Computed values

Within r2SCAN+rVV10//rev-vdW-DF2, the Ru(10-15) surface with adsorbed 1,3-cyclohexadiene (1.35 nm² cell, chd: 1,3-cyclohexadiene) (remark: not checked against measurements; at best metastable in rev-vdW-DF2) is found to have a coverage-averaged adsorption energy at 2.2/nm², per adsorbate, negative when stable of -2.97 eV. Within RPBE//rev-vdW-DF2, NH3-covered Ir(111) (1.03 nm² cell) is found to have a coverage-averaged adsorption energy at 7.8/nm², per adsorbate, negative when stable of 0.05 eV.